Task: estimate the MACE-MPA-0 (machine-learned potential) result for Sc2MgN (R-3m).
Answer: E_f -0.98 eV per atom

Q: What does PBEsol+D3(BJ) give for Hg2CdSe3 (Cmc2_1) (remark: doubtful: it includes the strain energy of another functional's geometry)?
A: The E_f is -0.25 eV per atom.

Q: What does DFT (PBEsol) give for TiAuZn2 (F-43m)?
A: The E_f is -0.28 eV per atom.

Q: What does DFT-LDA give for AlNiP (F-43m)?
A: The E_f is -0.58 eV per atom.

Q: What does BEEF-vdW give for barium pyrophosphate (C2/m)?
A: The E_f is -2.78 eV per atom.

Task: estimate the r2SCAN meta-GGA result for InSc2YN4 (R3m).
Answer: E_f -1.56 eV per atom

Task: estimate the WC result for NiSnTe2 (R-3m) (remark: doubtful: it includes the strain energy of another functional's geometry).
Answer: E_f -0.12 eV per atom

Task: estimate the mBEEF result for Zn2RuGa3 (R-3m) (remark: doubtful: it includes the strain energy of another functional's geometry).
Answer: E_f -0.09 eV per atom